DFT results

amorphous Zn34In30Zr25Ga11 oxide / r2SCAN+rVV10 (remark: a learned potential made the glass) / specific heat capacity in the harmonic approximation at 500 K 0.503 J g⁻¹ K⁻¹ / specific heat capacity in the harmonic approximation at 600 K 0.518 J g⁻¹ K⁻¹
amorphous Hf82Sc13Mg5 oxide / r2SCAN+rVV10 (remark: a learned potential made the glass) / specific heat capacity in the harmonic approximation at 500 K 0.350 J g⁻¹ K⁻¹ / specific heat capacity in the harmonic approximation at 600 K 0.362 J g⁻¹ K⁻¹
amorphous Ge25Sb18Se57 / r2SCAN+rVV10 (remark: a learned potential made the glass) / specific heat capacity in the harmonic approximation at 500 K 0.288 J g⁻¹ K⁻¹ / specific heat capacity in the harmonic approximation at 600 K 0.290 J g⁻¹ K⁻¹
a-Ta2O5-Y2O3-ZrO2 (31.5 mol% Y2O3 and 14.8 mol% ZrO2, balance Ta2O5) / r2SCAN+rVV10 (remark: a learned potential made the glass) / specific heat capacity in the harmonic approximation at 100 K 0.142 J g⁻¹ K⁻¹ / specific heat capacity in the harmonic approximation at 150 K 0.210 J g⁻¹ K⁻¹ / specific heat capacity in the harmonic approximation at 200 K 0.263 J g⁻¹ K⁻¹ / specific heat capacity in the harmonic approximation at 250 K 0.303 J g⁻¹ K⁻¹ / specific heat capacity in the harmonic approximation at 300 K 0.332 J g⁻¹ K⁻¹ / specific heat capacity in the harmonic approximation at 400 K 0.370 J g⁻¹ K⁻¹
a-B2O3-CaO (49.6 mol% CaO, balance B2O3) / r2SCAN+rVV10 (remark: a learned potential made the glass) / specific heat capacity in the harmonic approximation at 100 K 0.316 J g⁻¹ K⁻¹ / specific heat capacity in the harmonic approximation at 150 K 0.476 J g⁻¹ K⁻¹ / specific heat capacity in the harmonic approximation at 200 K 0.607 J g⁻¹ K⁻¹ / specific heat capacity in the harmonic approximation at 250 K 0.718 J g⁻¹ K⁻¹ / specific heat capacity in the harmonic approximation at 300 K 0.811 J g⁻¹ K⁻¹ / specific heat capacity in the harmonic approximation at 400 K 0.957 J g⁻¹ K⁻¹
amorphous Fe70Co20B10 / r2SCAN (remark: a learned potential made the glass; some cells are partly ordered) / specific heat capacity in the harmonic approximation at 500 K 0.460 J g⁻¹ K⁻¹ / specific heat capacity in the harmonic approximation at 600 K 0.466 J g⁻¹ K⁻¹
amorphous Fe60Co27Ta7B6 / r2SCAN (remark: a learned potential made the glass) / specific heat capacity in the harmonic approximation at 100 K 0.209 J g⁻¹ K⁻¹ / specific heat capacity in the harmonic approximation at 150 K 0.284 J g⁻¹ K⁻¹ / specific heat capacity in the harmonic approximation at 200 K 0.324 J g⁻¹ K⁻¹ / specific heat capacity in the harmonic approximation at 250 K 0.346 J g⁻¹ K⁻¹ / specific heat capacity in the harmonic approximation at 300 K 0.360 J g⁻¹ K⁻¹ / specific heat capacity in the harmonic approximation at 400 K 0.375 J g⁻¹ K⁻¹
a-Ge45Te37Sb18 / r2SCAN+rVV10 (remark: a learned potential made the glass) / specific heat capacity in the harmonic approximation at 100 K 0.187 J g⁻¹ K⁻¹ / specific heat capacity in the harmonic approximation at 150 K 0.214 J g⁻¹ K⁻¹ / specific heat capacity in the harmonic approximation at 200 K 0.226 J g⁻¹ K⁻¹ / specific heat capacity in the harmonic approximation at 250 K 0.233 J g⁻¹ K⁻¹ / specific heat capacity in the harmonic approximation at 300 K 0.236 J g⁻¹ K⁻¹ / specific heat capacity in the harmonic approximation at 400 K 0.240 J g⁻¹ K⁻¹